DFT results

| crystal | symmetry | functional | ΔHf [eV/atom] |
|---|---|---|---|
| ScPd6Pb2 | No. 189 | PET-OMAD-S (machine-learned potential) | -0.41 |